Crystal & Case & Functional & Remark & Energy required for desorption of the etch product [eV] \\
\hline
a-Al₂O₃ with 7.2 F/nm² & reaction Al(HCOO)* + 2 F* → Al vacancy + AlF2(HCOO)(g) at a top Al atom (originally bonded to 2 O and 2 F), 1.11 nm² slab cell & ωB97M-V//r2SCAN+rVV10 & not checked against measurements; one patch of a glass that a learned potential made; the surface is metastable, as it has a lower form & 3.11 \\
CoCl₂(10-14) & reaction Co(acac)* + Cl* → Co vacancy + CoCl(acac)(g) at a top Co atom (originally bonded to 5 Cl), 1.49 nm² slab cell & rev-vdW-DF2//r2SCAN+rVV10 & not checked against measurements & 1.54 \\
InF₃(01-12) & reaction In(CH3)* + 2 F* → In vacancy + InF2(CH3)(g) at a top In atom (originally bonded to 6 F), 1.17 nm² slab cell & RPBE//r2SCAN+rVV10 & not checked against measurements & 2.31 \\
bare bixbyite-type In₂O₃(111) & reaction InCl3(CO)2* + 3 H* (on O) → In vacancy holding 3 H + InCl3(CO)2(g) at a top In atom (originally bonded to 5 O), 1.78 nm² slab cell & rev-vdW-DF2//r2SCAN+rVV10 & not checked against measurements; a state may be metastable & 2.03 \\
SnF4(001) & reaction SnCl* + 3 F* → Sn vacancy + SnF3Cl(g) at a top Sn atom (originally bonded to 6 F), 1.65 nm² cell & r2SCAN+rVV10 & not checked against measurements & 4.44 \\
α-AlF3(01-12) at its fivefold site & reaction Al(acac)3* → Al vacancy + Al(acac)3(g) at a top Al atom (originally bonded to 5 F), 1.92 nm² cell & RPBE//r2SCAN+rVV10 & not checked against measurements; a state may be metastable & -0.28 \\
HfOF₂ (amorphous) & reaction HfCl4* → Hf vacancy + HfCl4(g) at a top Hf atom (originally bonded to 6 F), 1.39 nm² slab cell & ωB97M-V//r2SCAN+rVV10 & not checked against measurements; a state may be metastable; one site of one small amorphous model & 2.55 \\
surface-chlorinated monoclinic HfO₂(-111) (Cl coverage: 9.2 atoms/nm²) & reaction Hf(PEt3)2* + 4 Cl* → Hf vacancy + HfCl4(PEt3)2(g) at a top Hf atom (originally bonded to 4 O and 3 Cl), 1.31 nm² slab cell & HSE06-D3(BJ)//r2SCAN+rVV10 & not checked against measurements; crowded by its periodic images; includes the strain of a crowded layer; may include a rearrangement of the surface & 2.58 \\